Within r2SCAN+rVV10, the Ru(0001)/double-layer graphene coincidence interface containing B (solute on the most compressed Ru site, 0.82 nm² per solute atom, 13:16 surface-cell match, 13.9° rotation, graphene strain -1% and -1%) (remark: not checked against measurements; an idealized interface, with no sites tried inside the graphene) is found to have a segregation energy from an interstitial site in bulk Ru (negative if bound) of -0.44 eV.